w-AlN, Au on the Al site, net spin moment: 1 μB for charge -1, 0 μB for charge -2 by HSE06 (remark: such energies were too low in their lab check) -> E_em for electron capture at q = -1 (vertical, if radiative) 2.13 eV, vertical defect-to-conduction-band transition energy, initial charge -2 3.50 eV, E_em for hole capture at q = -2 (vertical, if radiative) 2.09 eV, vertical optical ionization energy, hole to the valence band, initial charge state -1 3.46 eV
monoclinic O2Zr (space group P2_1/c, monoclinic), Ag on the Zr site, net spin moment: 1 μB for charge 0, 0 μB for charge -1 by HSE06 (remark: one charge is never the lowest (negative U); the same atoms are lower as another defect; such energies were too low in their lab check) -> E_em for electron capture at q = 0 (vertical, if radiative) 2.72 eV